| Crystal | Symmetry | System | Theory | Formation energy per atom [eV/atom] |
|---|---|---|---|---|
| Pt3HgCd2 | Cmcm | no spin | DFT-r2SCAN | -0.2 |
| TlPm<sub>3</sub>C | Pm-3m, cubic | - | r2SCAN+rVV10 | -0.5 |
| Cr<sub>2</sub>Si | P-3m1, trigonal | - | DFT-r2SCAN | -0.1 |
| Ta<sub>2</sub>O<sub>2</sub>N | P6<sub>3</sub>/m, hexagonal | - | DFT-r2SCAN | -2.2 |
| Sn<sub>3</sub>PbSe<sub>4</sub> | Pm-3m, cubic | - | r2SCAN+rVV10 | -0.5 |
| V3AlN | Cmcm | - | DFT-r2SCAN | -0.7 |
| Al<sub>2</sub>Pd<sub>2</sub>Mn | I4mm, tetragonal | - | DFT-r2SCAN | -0.7 |
| Fe<sub>6</sub>Ta<sub>2</sub>C | I4/mmm, tetragonal | - | DFT-r2SCAN | -0.1 |
| simple cubic Bi | - | nonmagnetic calculation | r2SCAN+rVV10 | 0.1 |
| Co<sub>8</sub>LaCa<sub>7</sub>N<sub>8</sub> | P-4m2, tetragonal | - | DFT-r2SCAN | -0.7 |
| AlNiSi<sub>2</sub>P<sub>4</sub> | I-42m, tetragonal | - | DFT-r2SCAN | -0.4 |
| Sr<sub>2</sub>N<sub>2</sub>Se | I4<sub>1</sub>/amd, tetragonal | - | DFT-r2SCAN | -1.3 |